Relaxed structures from a DFT study of B on C's site next to B on Si's site in SiC (F-43m); 3C polytype

They can include metastable forms, forms that only their symmetry keeps from distorting, and reference structures, such as a clean host or a free molecule. Many lattices were held, and may come from another functional. Learned potentials proposed many of the starting structures, and made any amorphous part.

A supercell with the defect (2 B, 107 C and 107 Si atoms, charge +1, net moment 1 μB), relaxed in r2SCAN:
216
Lattice="0 13.0701 0 -13.0701 0 0 0 0 13.0701" pbc="T T T"
Si -2.177 2.175 0.004
Si -13.066 4.354 0.001
Si -4.358 4.358 0.004
Si -6.536 6.536 0.005
Si -8.716 8.715 0.003
Si -10.892 10.891 0
Si -4.358 13.065 0.002
Si 0.001 13.068 0
C -11.98 1.091 1.089
C -7.625 1.093 1.086
C -3.268 1.088 1.089
C -9.801 3.27 1.087
C -5.447 3.268 1.09
C -1.088 3.269 1.089
C -11.975 5.449 1.084
C -7.625 5.446 1.091
C -3.269 5.447 1.089
C -9.802 7.624 1.089
C -5.447 7.625 1.09
C -1.092 7.624 1.084
C -11.98 9.802 1.089
C -7.625 9.802 1.089
C -3.269 9.801 1.085
C -9.802 11.981 1.09
C -5.447 11.976 1.085
C -1.089 11.981 1.088
Si -2.178 -0.001 2.178
Si -8.716 2.176 2.174
Si -4.357 2.179 2.176
Si 0 2.177 2.178
Si -10.893 4.354 2.175
Si -6.535 4.358 2.178
Si -2.177 4.359 2.177
Si -13.065 6.537 2.174
Si -8.712 6.536 2.178
Si -4.356 6.538 2.179
Si -10.89 8.712 2.18
Si -6.535 8.715 2.178
Si -2.177 8.716 2.174
Si -8.714 10.889 2.18
Si -4.357 10.894 2.173
Si 0.001 10.891 2.177
Si -10.892 13.068 2.177
Si -6.538 13.065 2.174
C -9.802 1.09 3.268
C -5.445 1.085 3.264
C -1.089 1.09 3.267
C -11.981 3.269 3.267
C -7.626 3.268 3.268
C -3.268 3.268 3.267
C -9.806 5.449 3.265
C -5.446 5.448 3.27
C -1.082 5.448 3.26
C -11.975 7.624 3.271
C -7.624 7.625 3.269
C -3.266 7.63 3.264
C -9.799 9.799 3.272
C -5.447 9.812 3.259
C -1.087 9.803 3.266
C -11.979 11.981 3.268
C -7.625 11.977 3.271
C -3.267 11.981 3.264
Si -6.546 2.163 4.345
Si -8.729 4.349 4.347
Si -2.164 6.545 4.342
Si -4.354 8.735 4.341
Si 0 -0.001 4.356
Si -10.896 2.175 4.355
Si -2.178 2.179 4.356
Si -4.354 4.362 4.352
Si 0.001 4.359 4.355
Si -10.885 6.536 4.367
Si -6.53 6.538 4.358
Si -13.066 8.716 4.356
Si -8.709 8.708 4.366
Si -10.89 10.889 4.357
Si -6.534 10.883 4.364
Si -2.175 10.895 4.353
Si -8.717 13.064 4.356
Si -4.356 13.065 4.355
C -11.981 1.088 5.447
C -7.628 1.087 5.448
C -3.267 1.086 5.445
C -9.806 3.266 5.447
C -5.44 3.256 5.437
C -1.089 3.268 5.446
C -11.981 5.447 5.448
C -3.247 5.448 5.425
C -7.643 5.451 5.436
C -1.086 7.63 5.444
C -5.446 7.661 5.42
C -11.976 9.801 5.448
C -3.264 9.81 5.442
C -9.801 11.977 5.449
C -5.447 11.98 5.447
C -1.086 11.981 5.445
C -9.785 7.62 5.467
C -7.621 9.785 5.466
Si -13.068 2.179 6.535
Si -8.735 2.159 6.536
Si -4.357 2.165 6.536
Si -6.618 4.29 6.497
Si -10.896 4.358 6.536
Si -2.174 4.362 6.533
Si 0 6.538 6.534
Si -4.307 6.619 6.484
Si -10.888 8.71 6.538
Si -2.163 8.735 6.532
Si -13.065 10.894 6.535
Si -8.71 10.887 6.538
Si -4.356 10.893 6.534
Si -10.894 13.065 6.536
Si -6.537 13.066 6.536
Si -2.176 13.065 6.534
Si -8.695 6.527 6.576
Si -6.524 8.694 6.571
B -5.332 5.358 7.511
C -9.812 1.081 7.628
C -5.448 1.088 7.627
C -1.086 1.085 7.624
C -7.654 3.243 7.631
C -11.982 3.268 7.626
C -3.258 3.256 7.619
C -9.81 5.446 7.627
C -1.092 5.448 7.625
C -11.982 7.625 7.626
C -3.242 7.661 7.624
C -9.793 9.792 7.626
C -5.447 9.81 7.626
C -1.08 9.812 7.626
C -11.976 11.976 7.625
C -7.626 11.981 7.626
C -3.268 11.98 7.625
C -7.544 7.545 7.721
Si -10.886 2.186 8.714
Si -6.54 2.168 8.718
Si -2.167 2.163 8.724
Si -8.698 4.392 8.707
Si 0 4.358 8.713
Si -10.897 6.536 8.714
Si -2.18 6.538 8.709
Si -8.71 8.71 8.731
Si -4.393 8.694 8.702
Si 0 8.715 8.713
Si -10.888 10.887 8.718
Si -6.536 10.895 8.714
Si -2.186 10.883 8.713
Si -13.065 13.065 8.717
Si -8.716 13.068 8.716
Si -4.357 13.066 8.715
Si -4.32 4.29 8.797
B -6.784 6.774 8.962
C -7.548 5.542 9.726
C -5.543 7.545 9.722
C -11.977 1.093 9.803
C -7.627 1.086 9.806
C -3.269 1.087 9.806
C -5.452 3.243 9.834
C -9.786 3.286 9.8
C -1.089 3.268 9.804
C -11.982 5.446 9.803
C -3.258 5.451 9.822
C -9.806 7.625 9.805
C -1.09 7.625 9.802
C -11.981 9.802 9.804
C -7.627 9.807 9.805
C -3.287 9.785 9.799
C -9.804 11.98 9.804
C -5.448 11.981 9.804
C -1.093 11.977 9.803
Si -10.89 0.001 10.892
Si -13.066 2.176 10.894
Si -8.711 2.186 10.889
Si -4.358 2.159 10.914
Si -2.169 4.349 10.907
Si -10.888 4.359 10.888
Si -6.529 4.392 10.876
Si -8.711 6.549 10.889
Si -4.398 6.527 10.873
Si 0 6.536 10.89
Si -10.895 8.715 10.894
Si -6.553 8.71 10.888
Si -2.188 8.708 10.887
Si -8.717 10.895 10.895
Si -4.359 10.887 10.888
Si -0.001 10.889 10.892
Si -6.537 13.068 10.895
Si -2.177 13.064 10.895
C -9.8 1.093 11.979
C -5.449 1.081 11.99
C -1.09 1.09 11.981
C -11.978 3.27 11.979
C -7.622 3.286 11.965
C -3.269 3.266 11.985
C -9.793 5.447 11.971
C -5.449 5.446 11.988
C -1.087 5.449 11.985
C -11.981 7.624 11.981
C -7.627 7.626 11.985
C -3.288 7.62 11.963
C -9.803 9.802 11.981
C -5.448 9.792 11.971
C -1.093 9.799 11.978
C -11.981 11.981 11.98
C -7.626 11.98 11.982
C -3.27 11.977 11.98
Si -8.714 0.001 13.069
Si -10.89 2.178 13.068
Si -6.536 2.186 13.064
Si -8.71 4.359 13.066
Si -10.886 6.537 13.065
Si -2.189 6.536 13.063
Si -4.359 8.71 13.067
Si -0.002 8.712 13.068
Si -6.54 10.887 13.066
Si -2.179 10.889 13.068

A supercell with the defect (2 B, 44 C and 44 Si atoms, charge +1, net moment 1 μB), relaxed in r2SCAN:
90
Lattice="6.535 6.535 -4.3567 -6.535 4.3567 -6.535 -6.535 4.3567 6.535" pbc="T T T"
C -1.098 9.796 -9.791
Si 0.012 8.712 -8.706
Si -2.156 10.937 -8.719
C -1.088 7.626 -7.625
C -3.249 9.828 -7.631
C 1.093 9.771 -7.576
Si -4.326 6.627 -6.608
Si -2.162 8.738 -6.545
Si 2.186 8.693 -6.501
Si -4.352 10.896 -6.539
B -5.331 5.374 -5.502
C -1.083 9.824 -5.46
C -3.258 11.981 -5.457
C -5.437 14.156 -5.452
C -1.094 5.445 -5.445
C -3.254 7.649 -5.445
C 1.086 7.611 -5.439
C -5.443 9.813 -5.446
Si -0.003 4.357 -4.355
Si -2.183 6.531 -4.357
Si 2.173 6.535 -4.355
Si -4.395 8.695 -4.366
Si -0.002 8.716 -4.363
Si -6.535 10.897 -4.362
Si -2.184 10.883 -4.36
Si -4.351 13.065 -4.355
Si -4.32 4.291 -4.261
B -6.776 6.776 -4.12
C -1.092 3.267 -3.265
C -7.538 5.542 -3.345
C 1.085 5.455 -3.274
C -5.538 7.543 -3.347
C -1.093 7.624 -3.268
C 3.262 7.624 -3.266
C -7.624 9.805 -3.269
C -3.288 9.786 -3.274
C 1.087 9.8 -3.268
C -5.446 11.982 -3.271
C -3.246 5.447 -3.232
Si -2.164 4.347 -2.151
Si -6.521 4.394 -2.191
Si 2.185 4.391 -2.196
Si -4.395 6.524 -2.195
Si -0.006 6.529 -2.175
Si -8.708 6.552 -2.181
Si -6.553 8.708 -2.181
Si -2.193 8.705 -2.187
Si 2.174 8.713 -2.181
Si -8.705 10.905 -2.188
Si -4.362 10.885 -2.184
Si -0.002 10.886 -2.183
C -1.104 1.097 -1.103
C -3.248 3.259 -1.062
C 1.089 3.311 -1.12
C -5.444 5.445 -1.077
C -1.081 5.433 -1.063
C -7.628 7.626 -1.084
C -3.286 7.62 -1.103
C 1.089 7.625 -1.089
C -9.796 9.8 -1.102
C -5.449 9.791 -1.099
C -1.095 9.8 -1.092
C -3.276 11.976 -1.091
Si -2.158 2.171 0.043
Si 0.012 4.344 0.038
Si -4.354 4.351 0.005
Si -6.539 6.53 0.006
Si -2.189 6.529 -0.008
Si -8.717 8.717 0.009
Si -4.365 8.706 -0.004
Si -0.016 8.7 -0.017
Si -6.539 10.887 -0.001
Si -2.196 10.884 -0.015
C -7.63 5.436 1.09
C -3.261 5.437 1.091
C -9.79 7.608 1.09
C -5.449 7.621 1.091
C -1.096 7.626 1.086
C -3.271 9.802 1.088
C -1.006 3.19 1.186
Si -0.081 10.841 2.113
Si -2.174 4.354 2.191
Si -8.705 6.52 2.187
Si -4.358 6.531 2.178
Si -2.192 8.705 2.17
C -3.27 3.268 3.267
C -5.45 5.445 3.266
C -3.272 7.626 3.268
Si -4.36 4.363 4.346
Si -6.531 6.542 4.348

A supercell with the defect (2 B, 107 C and 107 Si atoms, charge +1, net moment 1 μB), relaxed in PBEsol:
216
Lattice="0 13.0701 0 -13.0701 0 0 0 0 13.0701" pbc="T T T"
Si -2.177 2.175 0.004
Si -13.067 4.354 0.001
Si -4.357 4.357 0.003
Si -6.534 6.534 0.005
Si -8.714 8.713 0.001
Si -10.891 10.89 -0.001
Si -4.358 13.065 0.002
Si 0.001 13.068 0
C -11.98 1.091 1.089
C -7.624 1.092 1.085
C -3.269 1.088 1.09
C -9.801 3.27 1.087
C -5.447 3.268 1.09
C -1.089 3.269 1.09
C -11.975 5.448 1.083
C -7.624 5.446 1.09
C -3.269 5.447 1.09
C -9.801 7.623 1.087
C -5.447 7.624 1.09
C -1.092 7.624 1.083
C -11.979 9.801 1.088
C -7.624 9.8 1.087
C -3.269 9.801 1.085
C -9.801 11.98 1.089
C -5.446 11.976 1.084
C -1.089 11.981 1.088
Si -2.178 0 2.178
Si -8.715 2.176 2.174
Si -4.357 2.18 2.178
Si -0.001 2.177 2.179
Si -10.893 4.354 2.175
Si -6.534 4.358 2.178
Si -2.178 4.359 2.179
Si -13.066 6.536 2.174
Si -8.712 6.535 2.178
Si -4.356 6.538 2.179
Si -10.889 8.711 2.179
Si -6.534 8.714 2.178
Si -2.177 8.715 2.174
Si -8.713 10.888 2.179
Si -4.356 10.894 2.173
Si 0.001 10.891 2.177
Si -10.892 13.068 2.177
Si -6.538 13.065 2.174
C -9.802 1.089 3.268
C -5.446 1.087 3.266
C -1.09 1.09 3.268
C -11.981 3.269 3.267
C -7.626 3.268 3.268
C -3.269 3.27 3.27
C -9.807 5.449 3.264
C -5.447 5.448 3.27
C -1.085 5.448 3.263
C -11.975 7.624 3.27
C -7.624 7.625 3.268
C -3.266 7.63 3.264
C -9.799 9.799 3.271
C -5.447 9.813 3.257
C -1.087 9.803 3.265
C -11.979 11.981 3.268
C -7.624 11.976 3.271
C -3.267 11.982 3.265
Si -6.545 2.168 4.35
Si -8.727 4.35 4.347
Si -2.169 6.545 4.347
Si -4.353 8.735 4.34
Si 0 0 4.356
Si -10.896 2.175 4.355
Si -2.18 2.18 4.358
Si -4.357 4.365 4.358
Si -0.001 4.359 4.356
Si -10.885 6.535 4.366
Si -6.531 6.539 4.358
Si -13.066 8.715 4.355
Si -8.708 8.708 4.365
Si -10.89 10.889 4.357
Si -6.534 10.883 4.364
Si -2.175 10.895 4.353
Si -8.716 13.064 4.356
Si -4.357 13.067 4.356
C -11.982 1.088 5.447
C -7.627 1.088 5.448
C -3.269 1.089 5.447
C -9.806 3.266 5.447
C -5.444 3.264 5.445
C -1.092 3.27 5.448
C -11.981 5.447 5.447
C -7.643 5.452 5.433
C -3.256 5.451 5.434
C -1.086 7.63 5.444
C -5.446 7.662 5.417
C -11.976 9.801 5.447
C -3.263 9.81 5.442
C -9.801 11.977 5.448
C -5.447 11.98 5.447
C -1.086 11.982 5.445
C -9.785 7.62 5.466
C -7.62 9.785 5.465
Si -8.734 2.16 6.536
Si -4.36 2.171 6.539
Si 0 2.18 6.536
Si -6.612 4.308 6.515
Si -10.895 4.357 6.536
Si -2.18 4.365 6.536
Si -0.001 6.538 6.534
Si -4.323 6.615 6.5
Si -10.889 8.709 6.536
Si -2.162 8.734 6.531
Si -13.065 10.894 6.535
Si -8.709 10.887 6.536
Si -4.355 10.892 6.533
Si -10.894 13.066 6.536
Si -6.536 13.066 6.536
Si -2.178 13.067 6.535
Si -8.695 6.527 6.573
Si -6.524 8.692 6.568
C -9.811 1.08 7.628
C -5.449 1.088 7.627
C -1.088 1.087 7.624
C -7.655 3.242 7.632
C -11.981 3.268 7.626
C -3.267 3.264 7.623
C -9.809 5.445 7.626
B -5.408 5.438 7.588
C -1.092 5.448 7.625
C -11.982 7.624 7.625
C -3.239 7.662 7.624
C -9.789 9.788 7.624
C -5.446 9.809 7.624
C -1.079 9.813 7.625
C -11.975 11.976 7.625
C -7.625 11.981 7.626
C -3.268 11.98 7.625
C -7.532 7.532 7.716
Si -10.885 2.186 8.714
Si -6.54 2.169 8.718
Si -2.172 2.168 8.724
Si -8.697 4.39 8.708
Si 0 4.358 8.713
Si -10.897 6.534 8.712
Si -2.18 6.538 8.709
Si -8.704 8.703 8.727
Si -4.39 8.692 8.702
Si 0 8.714 8.712
Si -10.886 10.885 8.718
Si -6.534 10.894 8.712
Si -2.185 10.883 8.712
Si -13.066 13.065 8.716
Si -8.715 13.068 8.715
Si -4.357 13.066 8.714
Si -4.337 4.308 8.791
B -6.761 6.747 8.94
C -7.539 5.539 9.718
C -5.538 7.532 9.71
C -11.977 1.092 9.803
C -7.628 1.085 9.806
C -3.27 1.088 9.806
C -5.453 3.242 9.834
C -9.786 3.285 9.8
C -1.089 3.268 9.804
C -11.982 5.446 9.803
C -3.255 5.452 9.822
C -9.802 7.621 9.801
C -1.089 7.625 9.803
C -11.979 9.8 9.803
C -7.622 9.801 9.801
C -3.287 9.785 9.799
C -9.802 11.978 9.803
C -5.447 11.981 9.804
C -1.093 11.976 9.802
Si -10.889 0 10.892
Si -13.066 2.176 10.893
Si -8.71 2.185 10.889
Si -4.358 2.16 10.912
Si -2.169 4.35 10.906
Si -10.888 4.358 10.887
Si -6.53 4.39 10.876
Si -8.706 6.545 10.884
Si -4.395 6.527 10.873
Si 0 6.535 10.89
Si -10.893 8.713 10.892
Si -6.549 8.703 10.882
Si -2.187 8.708 10.887
Si -8.715 10.892 10.893
Si -4.358 10.887 10.887
Si 0 10.888 10.891
Si -6.536 13.068 10.894
Si -2.177 13.064 10.894
C -9.8 1.092 11.978
C -5.449 1.08 11.99
C -1.089 1.089 11.98
C -11.978 3.27 11.979
C -7.622 3.285 11.965
C -3.269 3.266 11.984
C -9.79 5.445 11.969
C -5.447 5.445 11.988
C -1.086 5.449 11.985
C -11.979 7.623 11.979
C -7.623 7.621 11.98
C -3.288 7.62 11.963
C -9.8 9.799 11.979
C -5.446 9.788 11.967
C -1.092 9.799 11.977
C -11.98 11.98 11.98
C -7.625 11.978 11.98
C -3.27 11.977 11.98
Si -8.713 0 13.068
Si -10.89 2.177 13.068
Si -6.535 2.186 13.063
Si -8.709 4.358 13.066
Si -10.885 6.536 13.063
Si -2.188 6.535 13.063
Si -4.358 8.709 13.067
Si -0.001 8.711 13.067
Si -6.54 10.885 13.064
Si -2.179 10.889 13.068

A supercell with the defect (2 B, 107 C and 107 Si atoms, charge +1, net moment 1 μB), relaxed in RPBE:
216
Lattice="0 13.0701 0 -13.0701 0 0 0 0 13.0701" pbc="T T T"
Si -2.177 2.175 0.004
Si -13.067 4.354 0.001
Si -4.357 4.357 0.003
Si -6.534 6.534 0.005
Si -8.714 8.713 0.001
Si -10.891 10.89 -0.001
Si -4.358 13.065 0.002
Si 0.001 13.068 0
C -11.98 1.091 1.089
C -7.624 1.092 1.085
C -3.269 1.088 1.09
C -9.801 3.27 1.087
C -5.447 3.268 1.09
C -1.089 3.269 1.09
C -11.975 5.448 1.083
C -7.625 5.446 1.09
C -3.269 5.447 1.09
C -9.801 7.623 1.087
C -5.447 7.624 1.09
C -1.092 7.624 1.083
C -11.98 9.801 1.088
C -7.625 9.8 1.088
C -3.269 9.801 1.085
C -9.801 11.98 1.089
C -5.447 11.976 1.084
C -1.089 11.981 1.088
Si -2.178 0 2.178
Si -8.715 2.176 2.174
Si -4.357 2.18 2.178
Si -0.001 2.177 2.179
Si -10.893 4.354 2.175
Si -6.534 4.358 2.178
Si -2.178 4.359 2.179
Si -13.066 6.536 2.174
Si -8.712 6.535 2.178
Si -4.356 6.538 2.179
Si -10.889 8.711 2.179
Si -6.534 8.714 2.178
Si -2.177 8.715 2.174
Si -8.713 10.888 2.179
Si -4.356 10.894 2.173
Si 0.001 10.891 2.177
Si -10.892 13.068 2.177
Si -6.538 13.065 2.174
C -9.802 1.089 3.268
C -5.446 1.087 3.266
C -1.09 1.09 3.268
C -11.981 3.269 3.267
C -7.626 3.268 3.268
C -3.269 3.27 3.269
C -9.806 5.449 3.265
C -5.447 5.448 3.27
C -1.084 5.448 3.263
C -11.975 7.624 3.27
C -7.624 7.625 3.268
C -3.266 7.63 3.264
C -9.799 9.799 3.271
C -5.447 9.813 3.258
C -1.087 9.803 3.265
C -11.979 11.981 3.268
C -7.624 11.976 3.271
C -3.267 11.981 3.265
Si -6.545 2.168 4.349
Si -8.727 4.35 4.347
Si -2.168 6.546 4.347
Si -4.353 8.735 4.34
Si 0 0 4.356
Si -10.896 2.175 4.355
Si -2.179 2.18 4.358
Si -4.357 4.365 4.357
Si -0.001 4.359 4.356
Si -10.885 6.535 4.367
Si -6.531 6.539 4.358
Si -13.066 8.715 4.355
Si -8.709 8.708 4.365
Si -10.89 10.889 4.357
Si -6.534 10.883 4.364
Si -2.175 10.895 4.353
Si -8.716 13.064 4.356
Si -4.357 13.067 4.356
C -11.981 1.088 5.447
C -7.627 1.088 5.448
C -3.268 1.088 5.447
C -9.806 3.266 5.447
C -5.443 3.263 5.444
C -1.091 3.27 5.448
C -11.981 5.447 5.448
C -7.643 5.452 5.434
C -3.256 5.451 5.434
C -1.086 7.63 5.444
C -5.446 7.662 5.418
C -11.976 9.801 5.447
C -3.264 9.81 5.442
C -9.801 11.977 5.448
C -5.447 11.98 5.447
C -1.086 11.981 5.445
C -9.784 7.62 5.466
C -7.621 9.785 5.465
Si -8.734 2.16 6.536
Si -4.36 2.17 6.538
Si 0 2.18 6.535
Si -6.613 4.306 6.512
Si -10.895 4.357 6.536
Si -2.18 4.365 6.536
Si -0.001 6.538 6.534
Si -4.321 6.616 6.498
Si -10.889 8.709 6.537
Si -2.162 8.734 6.531
Si -13.065 10.894 6.535
Si -8.709 10.887 6.537
Si -4.355 10.892 6.533
Si -10.894 13.065 6.536
Si -6.536 13.066 6.536
Si -2.178 13.067 6.535
Si -8.695 6.527 6.573
Si -6.524 8.693 6.568
C -9.811 1.081 7.628
C -5.449 1.089 7.627
C -1.088 1.087 7.624
C -7.654 3.243 7.632
C -11.982 3.268 7.626
C -3.266 3.264 7.622
C -9.809 5.445 7.626
B -5.394 5.423 7.574
C -1.092 5.448 7.625
C -11.982 7.624 7.625
C -3.24 7.661 7.625
C -9.789 9.789 7.624
C -5.446 9.809 7.625
C -1.079 9.812 7.625
C -11.975 11.976 7.625
C -7.626 11.981 7.626
C -3.268 11.98 7.625
C -7.533 7.534 7.716
Si -10.885 2.186 8.714
Si -6.54 2.169 8.718
Si -2.171 2.168 8.724
Si -8.697 4.39 8.708
Si 0 4.358 8.713
Si -10.896 6.534 8.712
Si -2.18 6.538 8.709
Si -8.704 8.703 8.727
Si -4.39 8.693 8.703
Si 0 8.714 8.712
Si -10.886 10.885 8.718
Si -6.534 10.894 8.712
Si -2.185 10.883 8.712
Si -13.066 13.065 8.716
Si -8.715 13.068 8.715
Si -4.357 13.066 8.714
Si -4.335 4.306 8.792
B -6.765 6.751 8.943
C -7.54 5.538 9.718
C -5.537 7.534 9.712
C -11.977 1.092 9.803
C -7.627 1.085 9.806
C -3.27 1.088 9.806
C -5.454 3.242 9.834
C -9.786 3.285 9.8
C -1.089 3.268 9.804
C -11.982 5.446 9.803
C -3.256 5.453 9.822
C -9.802 7.622 9.802
C -1.089 7.625 9.803
C -11.979 9.8 9.803
C -7.623 9.802 9.801
C -3.287 9.785 9.799
C -9.802 11.978 9.803
C -5.447 11.981 9.804
C -1.093 11.976 9.802
Si -10.89 0 10.892
Si -13.066 2.176 10.893
Si -8.711 2.185 10.889
Si -4.358 2.16 10.912
Si -2.169 4.35 10.906
Si -10.888 4.358 10.887
Si -6.53 4.39 10.876
Si -8.706 6.545 10.884
Si -4.395 6.527 10.873
Si 0 6.535 10.89
Si -10.893 8.713 10.892
Si -6.549 8.703 10.883
Si -2.187 8.708 10.887
Si -8.715 10.892 10.893
Si -4.358 10.887 10.887
Si -0.001 10.888 10.891
Si -6.537 13.068 10.894
Si -2.177 13.064 10.894
C -9.8 1.092 11.978
C -5.449 1.08 11.99
C -1.089 1.089 11.98
C -11.978 3.27 11.979
C -7.622 3.285 11.965
C -3.269 3.266 11.984
C -9.79 5.445 11.969
C -5.448 5.445 11.988
C -1.086 5.449 11.985
C -11.979 7.623 11.979
C -7.623 7.622 11.981
C -3.288 7.62 11.963
C -9.801 9.8 11.979
C -5.446 9.789 11.968
C -1.092 9.799 11.977
C -11.98 11.98 11.98
C -7.625 11.978 11.981
C -3.27 11.977 11.98
Si -8.714 0 13.068
Si -10.89 2.177 13.068
Si -6.536 2.186 13.063
Si -8.709 4.358 13.066
Si -10.885 6.536 13.063
Si -2.188 6.535 13.063
Si -4.358 8.709 13.067
Si -0.001 8.711 13.067
Si -6.54 10.885 13.064
Si -2.179 10.889 13.068
